DFT results

HSE06 on r2SCAN geometries predicts that an O atom (bonded to 1 In and 2 Zn; 3.51 Å from the defect) at an O vacancy (charge +2; the missing O was bonded to 1 Ga and 3 Zn; nearest metals Ga at 2.3 Å, Zn at 2.6 Å, Zn at 3.1 Å, Zn at 3.5 Å and Ga at 3.6 Å) in InGaZnO4 (amorphous, low density, 5.53 g/cm³) (remark: such values missed their lab check; a learned potential made the glass) has a ¹⁷O QCC (C_Q) of 3.78 MHz.